Calculations on the gas-phase dissociation ZrEtCl3⁻ → ZrCl3 + C2H5⁻ with ωB97M-V//ωB97X-D3(BJ) (remark: not checked against measurements) yield an E$_{diss}$ at 0 K of 4.29 eV.
Calculations on the gas-phase dissociation HfMe3⁺ → HfMe2⁺ + CH3 with ωB97M-V//ωB97X-D3(BJ) (remark: not checked against measurements) yield an E$_{diss}$ at 0 K of 3.32 eV.
Calculations on the gas-phase dissociation ScCl2(OEt)⁺ → ScCl(OEt) + Cl⁺ with ωB97M-V//ωB97X-D3(BJ) (remark: not checked against measurements) yield an E$_{diss}$ at 0 K of 8.38 eV.
Calculations on the gas-phase dissociation SiMe3(NEt2)⁺ → SiMe2(NEt2) + CH3⁺ with ωB97M-V//ωB97X-D3(BJ) (remark: not checked against measurements) yield an E$_{diss}$ at 0 K of 6.30 eV.